First-principles data

Al2CoRh (space group #12)
functional: PET-OMat-S (machine-learned potential)
remark: not the ground state
E_f: -0.5 eV per atom

FeCoNa2O4 (space group #164)
functional: PBE
E_f: -1.3 eV per atom

δ-Ni2Al3
functional: r2SCAN+rVV10
remark: doubtful: it includes the strain energy of another functional's geometry
E_f: -0.6 eV per atom
expt.: formation enthalpy -282.4 kJ/mol, or -0.5854 eV/atom (hexagonal, 298 K)

CoRu3 (space group #25)
functional: rSCAN
remark: doubtful: it includes the strain energy of another functional's geometry
E_f: 0.1 eV per atom